Simulation summary

In2AlGaSe4 [C2] by r2SCAN meta-GGA (remark: doubtful: the cell and its end members may not have kept one structure) → energy relative to the composition-weighted average of InGaSe2 and InAlSe2 in their C2/c forms 1.696 meV/atom